* the aqueous cleavage of the Si-O bond of Si(OH)-O at a corner of the cage Si4O6, whose other corners bear H (a cluster model of SiO2) by H3PO4, 3 further explicit waters, etchant at 1 mol/L, associative path: PBE0-D3(BJ)/SMD//B3LYP-D4 (remark: this method missed its lab check) Gibbs free energy barrier at 25 °C (largest rise from the reactants or any preceding minimum) 48.5 kJ/mol, base-10 logarithm of the per-bond Eyring rate in s⁻¹ at 25 °C and an etchant concentration of 1 mol L⁻¹ 4.3
* aqueous cleavage of the Si-N bond of Si(OPO(OH)2)(OH)2-NHSiH3 (a cluster model of nitride in phosphoric acid) by HF with H3PO4, associative alternative to the most favorable pathway found, 1 M etchant as a preformed complex, 3 added explicit waters: LC-ωPBE-D3(BJ)/SMD//B3LYP-D4 (remark: this method missed its lab check; ωB97M-V's Si-N barriers are far below those from measured etch rates) Gibbs free energy barrier at 25 °C (largest rise from the reactants or any preceding minimum) 32.1 kJ/mol
* the aqueous cleavage of the Si-N bond of SiF3-NHSiH3 (a cluster model of silicon nitride) by H2F3⁻, 3 further explicit waters, etchant at 1 mol/L, a second alternative to the lowest path found, associative path: PBE0-D3(BJ)/SMD//B3LYP-D4 (remark: this method missed its lab check; rough, as a constrained structure stands in for a saddle; ωB97M-V's Si-N barriers are far below those from measured etch rates) Gibbs free energy barrier at 25 °C (largest rise from the reactants or any preceding minimum) 36.4 kJ/mol
* Si(NH2)3-NH2 + H2O reaction in aqueous solution (Si–N cleavage, silicon nitride cluster model), 1 M etchant, no further explicit water, associative pathway, an alternative to the lowest one found: r2SCAN-D4/SMD//B3LYP-D4 (remark: this method missed its lab check; ωB97M-V's Si-N barriers are far below those from measured etch rates) Gibbs free energy barrier at 25 °C (largest rise from the reactants or any preceding minimum) 93.5 kJ/mol
* aqueous-phase scission of the Si-N linkage of the cluster Si(NH2)2(OH)-NH2 (model for Si3N4) by HO2⁻, keeping the anion's O-O bond unbroken, explicit solvation by 3 further H2O, 1 mol dm⁻³ etchant, by an associative mechanism: PBE0-D3(BJ)/SMD//B3LYP-D4 (remark: this method missed its lab check; ωB97M-V's Si-N barriers are far below those from measured etch rates) Gibbs free energy barrier at 25 °C (largest rise from the reactants or any preceding minimum) 42.6 kJ/mol, base-10 logarithm of the per-bond Eyring rate in s⁻¹ at 25 °C and an etchant concentration of 1 mol L⁻¹ 5.3
* splitting of Si(CH3)2(OH)–OSiH3 (a cluster mimicking low-k organosilica) at the Si–O bond by H2F3⁻ under aqueous conditions, explicit solvation by 3 further H2O, 1 mol dm⁻³ etchant, by an associative mechanism: r2SCAN-D4/SMD//B3LYP-D4 (remark: this method missed its lab check) Gibbs free energy barrier at 25 °C (largest rise from the reactants or any preceding minimum) 69.0 kJ/mol, base-10 logarithm of the per-bond Eyring rate in s⁻¹ at 25 °C and an etchant concentration of 1 mol L⁻¹ 0.7
* Ta–O bond scission in TaO(OH)2-OTaO(OH)2, a molecular model of Ta2O5, via acidic hydrolysis with H3O⁺ in water, 3 additional explicit water molecules, 1 M etchant, hydrolysis: r2SCAN-D4/SMD//B3LYP-D4 (remark: this method missed its lab check; the metal has fewer neighbors than in many solids, so may react far more easily than its film; the metal may hold too few waters; ωB97M-V's barriers on metals are below measured ones; forms with a further bridge, which can be much lower, were left out) Gibbs free energy barrier at 25 °C (largest rise from the reactants or any preceding minimum) 69.2 kJ/mol, base-10 logarithm of the per-bond Eyring rate in s⁻¹ at 25 °C and an etchant concentration of 1 mol L⁻¹ 0.7
* aqueous-phase Si–N bond cleavage of Si(SiH3)3–NHSiH3 (Si-rich nitride cluster) by H3PO4, explicit solvation by 3 extra waters, 1 molar etchant, direct channel, not via an adduct: ωB97M-V/SMD//B3LYP-D4 (remark: this method missed its lab check; rough, as its top isn't a saddle; ωB97M-V's Si-N barriers are far below those from measured etch rates) Gibbs free energy barrier at 25 °C (largest rise from the reactants or any preceding minimum) 56.5 kJ/mol, base-10 logarithm of the per-bond Eyring rate in s⁻¹ at 25 °C and an etchant concentration of 1 mol L⁻¹ 2.9, dilute-limit log k at 25 °C (k = second-order Eyring rate constant per bond in M⁻¹ s⁻¹) 2.9
* aqueous H3O⁺ attack on the Si-O bond of the Si(CH2CH2CF3)(CH3)2-OSiH3 cluster (silylated oxide or low-k film model) by acid hydrolysis, explicit solvation by 3 further H2O, 1 mol dm⁻³ etchant, by an associative mechanism: ωB97M-V/C-PCM//B3LYP-D4 (remark: this method missed its lab check; probably too high, as the hydronium must stay beside the bond) Gibbs free energy barrier at 25 °C (largest rise from the reactants or any preceding minimum) 102.5 kJ/mol, base-10 logarithm of the per-bond Eyring rate in s⁻¹ at 25 °C and an etchant concentration of 1 mol L⁻¹ -5.2
* the aqueous cleavage of the Ge-Si bond of Ge(SiH3)(OH)2-SiH3 (a cluster model of SiGe) by HF, 1 further explicit water, etchant at 1 mol/L, direct path with no adduct: DLPNO-CCSD(T)/CBS//B3LYP-D4 plus ωB97M-V/SMD solvation (remark: this method missed its lab check; ωB97M-V's barriers for Ge and SiGe are far above those from measured etch rates) Gibbs free energy barrier at 25 °C (largest rise from the reactants or any preceding minimum) 203.5 kJ/mol, base-10 logarithm of the per-bond Eyring rate in s⁻¹ at 25 °C and an etchant concentration of 1 mol L⁻¹ -22.9
* cleavage of the Ge-O bond in GeF3-OSi(OH)3 (a model cluster for Ge silicate) by aqueous HF, explicit solvation by 3 further H2O, 1 mol dm⁻³ etchant, by an associative mechanism: ωB97M-V/SMD//B3LYP-D4 (remark: this method missed its lab check) Gibbs free energy barrier at 25 °C (largest rise from the reactants or any preceding minimum) 42.2 kJ/mol, base-10 logarithm of the per-bond Eyring rate in s⁻¹ at 25 °C and an etchant concentration of 1 mol L⁻¹ 5.4
* Si–N bond cleavage by F⁻ in the silicon nitride cluster model SiF3-N(SiH3)2 in aqueous solution, explicit solvation by 4 further H2O, 1 mol dm⁻³ etchant, by an associative mechanism: ωB97M-V/C-PCM//B3LYP-D4 (remark: this method missed its lab check; ωB97M-V's Si-N barriers are far below those from measured etch rates) Gibbs free energy barrier at 25 °C (largest rise from the reactants or any preceding minimum) 58.6 kJ/mol, base-10 logarithm of the per-bond Eyring rate in s⁻¹ at 25 °C and an etchant concentration of 1 mol L⁻¹ 2.5